First-principles data

* B1 MgO, Na substituting for Mg, q = 0, S = 1/2, approximate Cs symmetry: HSE06 (remark: HSE06, which gave the structure, may spread the hole too far; its structure isn't quite that of the measured centre) summed spin population Σρ(Mg) -0.04 electrons, summed spin population Σρ(Na) 0.00 electrons, summed spin population Σρ(O) 1.04 electrons